{"compound": "tetragonal Sr2TiPbO6", "space_group": "P4/mmm, no. 123", "method": "DFT (PBEsol)", "polycrystalline shear modulus in the Voigt-Reuss-Hill approximation [GPa]": 83.09, "Hill Young's modulus EH [GPa]": 207.1, "elastic constant C11 [GPa]": 270.4, "elastic constant C12 [GPa]": 69.79, "elastic constant C13 [GPa]": 67.78}
{"compound": "tetragonal VMo4Si10", "space_group": "I4/mmm, no. 139", "method": "PET-OMAD-S (machine-learned potential)", "polycrystalline shear modulus in the Voigt-Reuss-Hill approximation [GPa]": 155.7, "Hill Young's modulus EH [GPa]": 369.4, "elastic constant C11 [GPa]": 353.6, "elastic constant C12 [GPa]": 119.0, "elastic constant C13 [GPa]": 91.17, "elastic constant C33 [GPa]": 461.6}
{"compound": "SiGe", "space_group": "Imm2", "method": "GFN1-xTB (tight binding)", "polycrystalline shear modulus in the Voigt-Reuss-Hill approximation [GPa]": 39.19, "Hill Young's modulus EH [GPa]": 100.4, "isotropic Poisson ratio (VRH)": 0.281, "empirical-model Hv [GPa]": 5.918, "aggregate compressional wave velocity VP [km s⁻¹]": 5.969}
{"compound": "rhombohedral HgCdSTe", "space_group": "R3m, no. 160", "method": "PET-OMat-S (machine-learned potential)", "polycrystalline shear modulus in the Voigt-Reuss-Hill approximation [GPa]": 12.80, "Hill Young's modulus EH [GPa]": 34.69, "elastic constant C11 [GPa]": 61.98, "elastic constant C12 [GPa]": 29.15, "elastic constant C13 [GPa]": 26.75, "elastic constant C33 [GPa]": 70.52}